{"compound": "product complex for the gas-phase ligand-exchange reaction Nb(CH3)Cl4 + Al(CH3)3 → Nb(CH3)2Cl3 + Al(CH3)2Cl", "system": "spin singlet", "method": "ωB97X-D3(BJ)", "S − ΣS(free reactants) at 298 K, 1 bar [J/(mol K)]": -201.6, "Cl–Al bond length (additional bond between the reactants) [Å]": 2.29, "Cl-Al Mayer bond order (extra bond between the reactants)": 0.62, "Hirshfeld group charge Q of the atoms originating from the first reactant [e]": 0.07}
{"compound": "MgO", "system": "carbon atom occupying an oxygen lattice site (C_O), M_tot = 0 μ_B at q = +6, M_tot = 1 μ_B at q = +5", "method": "DD-r²SCAN", "remark": "it has rearranged away from the named sites; one charge is never the lowest (negative U); an unsure charge correction; such values missed their lab check", "E_rel (q = +6, from the q = +5 geometry) [eV]": 2.54, "Huang–Rhys factor for lattice relaxation after the charge-state change +5 → +6, evaluated in charge state +6": 36, "ħΩ (charge +6, +6/+5 configuration coordinate) [meV]": 68, "E_rel (q = +5, from the q = +6 geometry) [eV]": 2.32, "Huang–Rhys factor for lattice relaxation after the charge-state change +6 → +5, evaluated in charge state +5": 30, "ħΩ (charge +5, +6/+5 configuration coordinate) [meV]": 75}
{"compound": "In-Ga-Zn oxide (amorphous, 5:1:3 metal atomic ratio)", "system": "Ga atom (bonded to 4 O; to 6 O without the defect; 3.17 Å from the defect) at interstitial H (charge -1; as H on metal; nearest metals Zn at 1.7 Å, Zn at 1.9 Å, In at 2.3 Å, Ga at 2.4 Å and Zn at 3.1 Å)", "method": "DFT-r2SCAN", "remark": "such values missed their lab check; a learned potential made the glass; usually not the lowest form at this charge", "gallium-71 quadrupolar coupling C_Q [MHz]": 27.5, "EFG asymmetry parameter η": 0.19}
{"compound": "In on one top-plane N site of the N-terminated ε-TaN(10-11) surface", "system": "relaxed In position: off-site", "method": "RPBE on rescaled rev-vdW-DF2 geometries", "remark": "the same calculation in rev-vdW-DF2 missed its lab check on pure metals; metastable, as the impurity lies lower away from the site", "substitution energy of In for N, In from gaseous InH3 minus 3/2 H2, N returned to gaseous NH3 minus 3/2 H2 [eV]": -0.25}
{"compound": "conversion of aqueous [Bi(C2H3O2)(H2O)6]²⁺ to [Bi(C2H3O2)(OH)(H2O)4]⁺ and H⁺ accompanied by loss of one H2O", "system": "ligand, in any protonation state: acetate", "method": "PBE0-D3(BJ)/SMD//B3LYP-D4 with no outer waters and a literature proton hydration energy", "remark": "the same calculation in ωB97M-V/SMD missed its lab check; the method's mean absolute error on like measurements is 4.1 log units", "acid dissociation exponent at 25 °C": 1.0}
{"compound": "GaN", "system": "tungsten atom occupying a gallium lattice site (W_Ga), charge +2, spin 1/2, about Cs symmetry, nucleus: Ga with 4 N at 1.92 to 2.00 Å, 3.27 Å from the atom with the most spin, mean of 2 alike", "method": "DD-PBE0 on HSE06 geometries", "remark": "the isotropic part lacks core polarization", "Fermi contact term for ⁶⁹Ga [MHz]": 113, "b(⁶⁹Ga) (axial hf term, A∥ = a + 2b) [MHz]": 6.87}
{"compound": "solid C6H12BNO3 (SMILES C1C[N+]23CCO[B-]2(O1)OCC3)", "system": "molecular crystal, space group Pca21, 4 formula units per primitive cell", "method": "rev-vdW-DF2", "remark": "this method missed its lab check on differences between like compounds; melting and decomposition are ignored; the molecule's bonding changes as it leaves the crystal; this functional's sublimation energies depend on the pseudopotentials", "log10 of the vapor pressure in Pa at 25 °C": -5.3, "log10 of the vapor pressure in Pa at 150 °C": 0.7, "log10 of the vapor pressure in Pa at 200 °C": 2.2, "log10 of the vapor pressure in Pa at 250 °C": 3.5, "solid–vapour equilibrium temperature at 1 Torr [K]": 469}
{"compound": "AlN", "system": "germanium–sulfur complex (Ge_Al–S_N), charge -1, spin 1/2, about Cs symmetry, nucleus: Al with 4 N at 1.86 to 1.91 Å, 4.79 Å from the atom with the most spin, mean of 3 alike", "method": "r²SCAN on HSE06 geometries", "Voronoi spin population of the atom [electrons]": 0.005}
{"compound": "Pca2_1 HfO2 (111) slab in vacuum (6 cation layers)", "system": "P ∥ c, 1 × (OH⁻ at +P, H⁺ at −P), 2 Gd_Hf + 1 V_O per 45 Å² cell, dopants in the −P surface cation layer", "method": "LDA on r²SCAN+rVV10 geometries", "remark": "the same calculation in r2SCAN+rVV10 missed its lab check; includes a lasting rearrangement of the host; the doped film is only metastable with the dopants in the middle", "dopant segregation energy relative to the middle of the slab (negative = favorable) [eV per Gd]": -0.767}
{"compound": "Zn0.67Mg0.33O (wurtzite), Ca content 4.17% of cation sites", "system": "cell relaxed to zero stress, single Zn30Mg16Ca2O48 SQS, all units switched together via the layered hexagonal phase", "method": "DFT (LDA)", "remark": "not checked against measurements", "polarisation switching barrier [meV per formula unit]": 49.4, "energy of the switched state relative to the initial state, with the dopant sites unchanged [meV per formula unit]": 0.4, "P_sp (half the switching charge along c) [μC cm⁻²]": 82.3}
{"compound": "α-quartz SiO2", "space_group": "P3221", "system": "interstitial F, net spin 0 μB at charge +1 and 1 μB at charge 0, in a metastable form at charge +1", "method": "HISS", "remark": "the same atoms are lower as another defect; such values missed their lab check", "E_rel (q = 0, from the q = +1 geometry) [eV]": 6.08}
{"compound": "monoclinic HfO2", "system": "lutetium–lithium complex (Lu_Hf–Li_i), ground-state structure at each charge state q", "method": "DD-r²SCAN", "remark": "not checked against measurements", "lowest principal value of the force dipole tensor at defect charge q = 0 (positive when it dilates the crystal) [eV]": 4.0, "intermediate eigenvalue of the elastic dipole tensor in charge state 0 (positive for lattice expansion) [eV]": 8.6, "maximum eigenvalue of the elastic dipole tensor P_ij for q = 0 (positive = expansive) [eV]": 13.9}
{"compound": "amorphous GeSe", "system": "one N2 molecule, at one cell's bottleneck, in a ring of 8 Ge and 5 Se atoms, centred 2.01 Å from the nearest atom of the undisturbed glass, closest contact N to Se 2.78 Å", "method": "PBE0-D3(BJ) on r²SCAN+rVV10 geometries", "remark": "not checked against measurements; a learned potential made the glass; the barrier is only a lower bound for its path; a lower path may be missing; the top is approximate, as no saddle converged", "activation energy for permeation, from the gas phase to the top of the easiest path through the glass [eV]": 1.42, "migration energy E_m (deepest site to the peak of the lowest-barrier path across the glass) [eV]": 1.65}
{"compound": "reaction W(cyclo[CCHCHCHCHCH])* → W* + cyclo[CCHCHCHCHCH]* on Si-terminated tetragonal WSi2(112) precovered with 14.5 Si per nm²", "system": "slab area 1.24 × 10⁻¹⁴ cm² per cell", "method": "rev-vdW-DF2", "remark": "the search may have missed a lower arrangement of the layer", "W-C bond length in the transition state (breaking bond) [Å]": 3.28, "ν‡ (magnitude of the imaginary frequency, fixed slab) [cm-1]": 2, "Bader charge on the adsorbate in the transition state (net) [e]": -0.43, "ZPE correction to the forward barrier [eV]": -0.02}
{"compound": "Zn0.67Mg0.33O (wurtzite), Sr content 16.7% of cation sites", "system": "cell relaxed to zero stress, single Zn24Mg16Sr8O48 SQS, all units switched together via the layered hexagonal phase", "method": "r²SCAN+rVV10", "average volume per cation in the transition-state structure [Å³]": 24.81, "axial ratio c/a of the saddle-point configuration": 1.267, "theoretical energy gap (at the transition state) [eV]": 2.1}
{"compound": "the reaction SiBrCH3* → SiCH3* + Br* on Si-terminated Mo5Si3(110)", "method": "RPBE//rev-vdW-DF2", "remark": "not checked against measurements", "reaction energy with each species adsorbed separately [eV]": -0.41}
{"compound": "amorphous In-Ga-Zn oxide (In:Ga:Zn = 4:1:1)", "system": "O atom (bonded to 3 In and 1 Zn; 3.18 Å from the defect) at interstitial H (charge -1; as a hydroxyl; nearest metals In at 2.6 Å, In at 2.7 Å, In at 2.7 Å, In at 3.0 Å and In at 3.1 Å)", "method": "LAK on r²SCAN geometries", "remark": "such values missed their lab check; a learned potential made the glass; it may ionize in a larger cell; metals trap two of the electrons, and in HSE06 such forms are almost never as stable as charge +1", "¹⁷O quadrupole coupling C_Q (eQV_zz/h) [MHz]": 2.25}
{"compound": "ZrHfO4", "space_group": "Pc", "system": "nitrogen at an interstitial site (N_i), overall spin moment 1 μB when the defect charge is +2, 0 μB when it is +1, metastable arrangement when it is +1", "method": "HISS", "remark": "such values missed their lab check", "free-to-bound emission linewidth at 0 K (electron capture in charge state +2) [eV]": 0.68}
{"compound": "alpha-quartz GeO2", "system": "migration of the bromine interstitial, path: the lowest for long-range travel along one line, charge +1", "method": "DFT-r2SCAN", "remark": "not checked against measurements", "minimum eigenvalue of ΔP_ij = P_ij(saddle) − ⟨P_ij(ground state)⟩, averaged over orientations, P being the elastic dipole tensor (positive for expansion) [eV]": -3.6, "ΔP_2 (ΔP_1 ≤ ΔP_2 ≤ ΔP_3), principal values of the saddle-point elastic dipole minus the orientation-averaged ground-state dipole, positive = expansive [eV]": 3.4, "max. principal value of the migration dipole tensor, transition state minus orientational average of the ground state (> 0 for expansion) [eV]": 5.6}
{"compound": "amorphous In-Ga-Zn oxide (In:Ga:Zn = 2:3:1)", "system": "O atom (bonded to 3 Ga and 1 Zn; to 1 In and 3 Ga without the defect; 2.65 Å from the defect) at interstitial H (charge -1; as H on metal; nearest metals Ga at 1.6 Å, In at 1.9 Å, Ga at 2.9 Å, In at 3.3 Å and Ga at 3.4 Å)", "method": "LAK on r²SCAN geometries", "remark": "such values missed their lab check; a learned potential made the glass; usually not the lowest form at this charge; includes a lasting rearrangement of the glass; the sign means little, as η is near 1", "¹⁷O quadrupole coupling C_Q (eQV_zz/h) [MHz]": 2.64}
{"compound": "theta-Al2O3", "space_group": "C2/m", "system": "hydrogen–hydrogen complex (H_i–H_i), charge +1, spin 1/2, about C1 symmetry, nucleus: O with 3 Al at 1.77 to 1.87 Å, 2.19 Å from the atom with the most spin", "method": "DFT-HSE06", "remark": "this charge is never the stable one", "a_iso(¹⁷O) [MHz]": -40.5, "anisotropic ¹⁷O hyperfine coupling constant b (A∥ = a + 2b) [MHz]": -7.87, "e²qQ/h for ¹⁷O [MHz]": 2.95, "EFG asymmetry parameter η": 0.11, "Voronoi spin population of the atom [electrons]": 0.044, "net s-electron spin within the atom's projector augmented-wave sphere [electrons]": 0.005}
{"compound": "H_i in a-In-Zn-O (In:Zn = 2:1)", "system": "charge +1, H bonded to an O whose In neighbours lie at 2.08 and 2.10 Å, next O at 1.69 Å from the H", "method": "DFT-r2SCAN", "remark": "a learned potential made the glass; this method's wavenumbers just missed their lab check", "ω(O-H), harmonic stretch [cm-1]": 3067, "O-H bond length [Å]": 0.997, "Q_B(H) [e]": 0.63}
{"compound": "InGaZnO4 (amorphous, quench rate = 3 K/ps)", "system": "Ga atom (bonded to 4 O; 3.26 Å from the defect) at interstitial H (charge -1; as a hydroxyl; nearest metals Ga at 2.4 Å, Ga at 2.4 Å, Zn at 2.6 Å, Ga at 3.2 Å and Ga at 3.3 Å)", "method": "DFT-r2SCAN", "remark": "not checked against measurements; a learned potential made the glass; it may ionize in a larger cell; metals trap two of the electrons, and in HSE06 such forms are almost never as stable as charge +1; without the cell's charged background, about 0.2 eV higher per unit of positive charge; with the core hole its sign may differ", "Ga 1s binding energy shift without final-state effects, relative to the Ga average in the defect-free film [eV]": 0.22, "Ga 1s binding energy shift without final-state effects, relative to the same atom in the absence of the defect [eV]": 0.04}
{"compound": "Cl adatom layer on the (100) face of rhodium", "system": "slab area 1.16 × 10⁻¹⁴ cm² per cell", "method": "optB88-vdW//rev-vdW-DF2", "remark": "at best metastable in rev-vdW-DF2; lies above a mixture of thinner and denser layers in rev-vdW-DF2", "average formation energy per adsorbate with respect to Cl2 gas, 12.0 adsorbates/nm² [eV]": -1.29}
{"compound": "amorphous-phase Ta3N5", "system": "reaction Ta-N + HCl → Ta-Cl + H-N of one molecule with one Ta-N bond, single site chosen for a low-energy product: bond length 1.94 Å, Ta under attack bound to 5 N, departing N bound to 3 Ta with angles of 100° and 102° to that bond", "method": "PBE0-D3(BJ) on r²SCAN+rVV10 geometries", "remark": "the same calculation in r2SCAN+rVV10 missed its lab check on reaction energies; a learned potential made the glass; other bonds change too; the search is unsure in glasses with a metal; the molecule falls apart with no barrier; the attacked bond doesn't fully break", "ΔE_rxn (vs. free molecule + empty glass, negative = favourable) [eV]": -1.27}
{"compound": "an intermediate of the gas-phase reaction Ru(C2H5)Cp(CO)2 + C6H5OH → Ru(OC6H5)Cp(CO)2 + C2H6", "system": "singlet, whose only reacting bonds are the old Ru-C and the new H-C, off the path; second reactant: a molecular model of a phenolic hydroxyl; surface modeled: an oxidised carbon mask, or a resist", "method": "ωB97X-D3(BJ)", "H-C bond distance (bond that forms during the reaction) [Å]": 1.16, "MBO of the H–C bond that forms in the reaction": 0.69}
{"compound": "orthorhombic NiSi", "space_group": "Pnma", "system": "migration of the iodine interstitial, kick-out configuration with I in place of Si at the energy minimum, transport along the fastest axis [010]", "method": "r²SCAN + harmonic transition-state theory", "remark": "not checked against measurements; the lowest interstitial has a host atom off its site, which may take a high barrier to reach; the small cell strains the interstitial, raising its energy; the small cell strains the saddle, raising its energy; one saddle of the network is mostly a move of host atoms, with an assumed prefactor; most of the impurity would be trapped at vacancies, so a measured diffusivity would be lower", "log10 of the diffusion coefficient in m²/s at 100 °C": -36.8, "log10 of the diffusion coefficient in m²/s at 400 °C": -23.4, "log10 of the diffusion coefficient in m²/s at 800 °C": -17.3, "diffusion E_a (local Arrhenius slope, 400 °C) [eV]": 2.22, "log10 D_0 (D_0 in m²/s, T = 400 °C)": -6.9}
{"compound": "amorphous In-Ga oxide (In:Ga = 1:1)", "system": "O atom (neighbours Ga at 1.77 Å (which has 4 O), Ga at 1.79 Å (4 O)), defect-free, quenched sample 8, 1 eV broadening, energy scale calibrated to ZnO's measured peak", "method": "r²SCAN with half a core hole", "remark": "such values missed their lab check; a learned potential made the glass", "X-ray absorption onset E_onset at the O K edge (0.25 Mb criterion) [eV]": 531.88, "E_centroid (O K-edge XAS, 528–548 eV) [eV]": 538.97, "energy position of peak 1 of 2 in the O K-edge X-ray absorption near-edge structure [eV]": 537.0, "O K-edge XAS peak position (peak 2 of 2) [eV]": 539.5}
{"compound": "the first transition state in the aqueous cleavage of the Si-F bond of Si(OH)3-F by OH⁻", "system": "4 further explicit waters, etchant at 1 mol/L, associative path; at this point: Si-O forms and 2 H transfers", "method": "B3LYP-D4/C-PCM", "d(Si–F) for the bond to the leaving group [Å]": 1.672, "magnitude of the imaginary vibrational frequency [cm-1]": 135, "interatomic distance r(Si-O) for the developing bond [Å]": 2.110, "angle between the forming bond and the leaving-group bond [deg]": 177}
{"compound": "In substituting for one Ni atom 1.7 Å beneath the (100) surface of ferromagnetic Ni", "method": "rev-vdW-DF2", "remark": "this method missed its lab check on pure metals", "E_sub (In from InH3(g) − 3/2 H2(g), Ni to FM bulk Ni) [eV]": -1.75, "segregation energy E_seg with respect to the same type of site at a depth of 5.2 Å (negative if this site is favoured) [eV]": 0.09}
{"compound": "C2H4 adsorbate on a clean bixbyite Y2O3(111) slab", "system": "molecular adsorbate, areal density 0.52 nm⁻²", "method": "HSE06-D3//r²SCAN+rVV10", "adsorption energy E_ads (negative = exothermic) [eV]": -0.64}
{"compound": "hydroxylated anatase TiO2(001), with 4.7 terminal OH per nm²", "system": "Si atom (in Cl3Si; bonded to 3 Cl, and to O of the surface) of the adsorbed product of the step O-H* + SiCl4 → O-SiCl3* + HCl, coverage 0.78 per nm²", "method": "HSE06 ΔSCF on r²SCAN+rVV10 geometries", "remark": "not checked against measurements; the real surface's full reconstruction is left out; the product may have lower forms", "Si 2p3/2 chemical shift referenced to the silicon atom bonded to 4 Cl in the free SiCl4 molecule [eV]": -1.42}